hexagonal Nb4InC2Se(11-20) [P-6m2], t_film = 6.5 Å by DFT-PBEsol -> specific surface energy 2.3 J m⁻²
tetragonal Mg3Pd2In(110) [P4/mmm], t_film = 8.7 Å by DFT-HSE06 (remark: doubtful: it includes the strain energy of another functional's geometry) -> specific surface energy 1.0 J m⁻²